Task: estimate the PBEsol+DMFT result for NaScTiPbO6 (R3).
Answer: largest paramagnetic-state d-shell local moment at long times 0.000 μ_B and maximum instantaneous local moment of a d shell 1.172 μ_B

Q: What does PBEsol+DMFT give for HfTiCN (R3m, no. 160)?
A: The largest paramagnetic-state d-shell local moment at long times is 0.044 μ_B, the maximum instantaneous local moment of a d shell is 1.478 μ_B and the quasiparticle mass enhancement factor m*/mb is 1.093.

Task: estimate the PBEsol+DMFT result for PtCo2Cu3 (P-6m2, no. 187).
Answer: largest paramagnetic-state d-shell local moment at long times 1.274 μ_B, maximum instantaneous local moment of a d shell 1.760 μ_B and quasiparticle mass enhancement factor m*/mb 3.539

Task: estimate the PBEsol+DMFT result for HfZrTiS2Se4 (Cm, no. 8).
Answer: largest paramagnetic-state d-shell local moment at long times 0.051 μ_B and maximum instantaneous local moment of a d shell 1.448 μ_B